DFT results

compound & symmetry & case & theory & cell parameter a [Å] & b-axis length [Å] & length of lattice vector c [Å] & density ρ [g/cm^3] & mean NN distance [Å] & shortest bond length from Hf to its first coordination sphere [Å] & observed \\
\hline
polar orthorhombic hafnium(IV) oxide & Pca2$_1$ & ε$_{biax}$ = -2% in the (100) plane & DFT (r2SCAN) & 5.317 & 4.930 & 4.958 & 10.76 & 2.042 & 2.013 & unstrained HfO2 (phase not stated): density 10.2 g/cm³ \\